MACE-MPA-0 (machine-learned potential) gives Mg (space group R-3m) an energy relative to hcp of 3.14 meV per atom. LDA predicts that omega-phase Ti (remark: doubtful: it includes the strain energy of another functional's geometry) has an energy relative to hcp of -22.54 meV per atom. MEAM (force field) predicts that Pt (space group Im-3m) has an energy relative to hcp of 253.5 meV per atom. GGA-PBEsol gives Cu (space group Fd-3m, No. 227) (remark: doubtful: it includes the strain energy of another functional's geometry) an energy relative to hcp of 174.0 meV per atom. r²SCAN predicts that bcc Al (remark: doubtful) has an energy relative to hcp of 82.68 meV per atom. GGA-PBEsol gives Co (space group Im-3m, No. 229) (remark: doubtful: it includes the strain energy of another functional's geometry) an energy relative to hcp of 139.8 meV per atom.